Simulation summary

DFT-HSE06 run on In DB (neighbors: 2 As, 1 O) near the HfO2/InAs(001) interface (In-terminated InAs), 0.3 Å into the InAs from interface 1, the upper cation-terminated (001) face of InAs against HfO2, total charge 0, reaction: In• + HCl → In-Cl + H (remark: one path at one site in one model; the released atom ends up bonded, not free; an end point may not be fully relaxed; not checked against measurements) finished: energy of the initial state with respect to the neutral dangling bond plus free HCl = 1.06 eV, relative energy of the transition state (zero: separated neutral dangling bond and HCl gas molecule) = 1.15 eV